Al5TaTi4 in No. 123; r²SCAN+SOC; electronic DOS in a window of about ±0.4 eV centered on the Fermi energy 0.736 states/eV per atom
(110) BInN2 surface in No. 122, 7.9 Å slab; DFT-LDA (remark: doubtful: it includes the strain energy of another functional's geometry); surface energy σ 1.55 J/m2